## PbSiO4 (No. 141)
HSE06 results
volume: 11.5 Å³ per atom

## Ta2O5 (No. 59)
HSE06 results
calculated band gap: 3.85 eV
lab value: Ta2O5 (phase not stated): band gap 4.0 eV (approximate)